DFT results

Formula; Space group; Method; Result
SrMg4Al; Pmma, #51; r2SCAN meta-GGA; resistivity times mean free path along worst axis 37.5 ×10⁻¹⁶ Ω m²
Hf; P63/mmc; r2SCAN meta-GGA; formation energy 0.07 eV per atom
Ti2Zn5Al; Pbam; r2SCAN meta-GGA; "unscreened plasma energy of free electrons 3.95 eV; least unscreened plasma energy over polarisations 3.76 eV; lowest plasmon 14.49 eV; sunlight absorbed by an opaque piece 47 %; daylight through a 10 nm film 30 %; width of hyperbolic range 0.00 eV"
KSr2SbBr8; P2/m, #10; r²SCAN+rVV10; "field gradient Vzz (K) 1.53 ×10²¹ V/m²; field gradient's asymmetry (K) 0.77; quadrupole coupling size (K) 2.22 MHz; highest NQR line (K) 1.22 MHz; field gradient Vzz (Sr) -2.14 ×10²¹ V/m²; field gradient's asymmetry (Sr) 0.96"